| crystal | symmetry | case | method | result |
|---|---|---|---|---|
| cubic SrZrO3 | Pm-3m | - | PBEsol | computed band gap 3.32 eV |
| Ta3WC4 | C2/m | (001) plane strained biaxially by -3% | PBE | longest distance from C to its first shell of neighbours 2.289 Å; strain normal to the (001) plane 2.042 % |